At the hybrid DFT (HSE06) level, Rb2PdN2O4Cl2 (1 0 0) in Cmce (7.6-Å-thick slab) shows a theoretical lowest direct band-gap energy E_dir of 3.589 eV. According to SOGGA, a neutral vacancy on the Ca sublattice in calcium vanadium boride (CaVB4) in P6/mmm (cell size N_atoms = 24) has a density of states within about 0.4 eV of the Fermi energy of 0.272 states/eV per atom.